Q: What does r2SCAN give for ScNi5H4 (C2/m, monoclinic)?
A: The formation energy is -0.18 eV atom⁻¹.

Task: estimate the r²SCAN+rVV10 result for KBi(IO3)4 (P2_12_12, orthorhombic).
Answer: net magnetization 0.00 Bohr magnetons per atom

Q: What does anisotropic Eliashberg theory in r²SCAN give for Hf4AsSe3 (P-6m2, hexagonal)?
A: The r2SCAN superconducting critical temperature from the anisotropic Eliashberg equations is 1.0 K.

Q: What does PBEsol give for YMoSbO6 (Pca2_1, orthorhombic)?
A: The lowest principal piezoelectric d coefficient (E ∥ polar axis) is -6.5 pC/N, the max. thickness-shear k² is 8.6 %, the highest e31,f of a substrate-clamped film is 1.67 C/m² and the maximum piezoelectric energy-harvesting FOM (e31,f)²/(ε_0ε_r) is 12.3 GPa.

Q: What does HSE06 give for rock-salt NaH?
A: The theoretical direct band gap is 5.79 eV.

Task: estimate the time-dependent LDA result for PaP2S6 (R-3, rhombohedral).
Answer: main EELS peak energy (TDDFT) 19.4 eV

Task: estimate the r²SCAN+rVV10 result for Pd2AsSe3 (P2_1, monoclinic).
Answer: ρ_calc 7.44 g cm⁻³, energy above the convex hull of competing phases 17 meV/atom, cohesive energy (E_coh) 3.69 eV atom⁻¹ and total DOS at the Fermi energy 0.46 per eV per atom

Task: estimate the r²SCAN+rVV10 result for Tl2PdCl4 (P4/mmm, tetragonal).
Answer: static dielectric constant 10.1

Q: What does PBEsol give for SrCaPt (F-43m) (wavelength: 633, thickness: 10)?
A: The a* value is -13, the colour coordinate b* is 33, the CIE 1976 a,b chroma is 35, the solar absorptance of a flat surface is 44 %, the visible light transmittance of a film 10 nm thick is 46 % and the width of the hyperbolic energy window is 0.00 eV.

Q: What does HSE06 give for CaTiGeO5 (Cc, monoclinic)?
A: The formation energy is -2.73 eV atom⁻¹.

Q: What does r²SCAN+rVV10 give for CaAl2As2 (P6_3/mmc, hexagonal)?
A: The net magnetization is 0.00 Bohr magnetons per atom.

Q: What does r2SCAN give for LuCuZnSe3 (Cmc2_1, orthorhombic)?
A: The cell volume per atom is 22.7 A^3/atom.

Task: estimate the r²SCAN+rVV10 result for RbHgCl2 (Cmmm).
Answer: cell volume per atom 36.9 A^3/atom

Task: estimate the PBEsol result for CaYCdIn (F-43m).
Answer: cell volume per atom 26.0 A^3/atom

Task: estimate the r2SCAN result for LiTaSi2O7 (P21).
Answer: formation energy -2.97 eV atom⁻¹

Task: estimate the r²SCAN+rVV10 result for orthorhombic Bi2Se3 (Pnma).
Answer: formation energy -0.43 eV atom⁻¹
In the lab, Bi2Se3 (R-3m) shows a formation enthalpy of -33.45 kcal/mol (298 K, thermochemical measurement).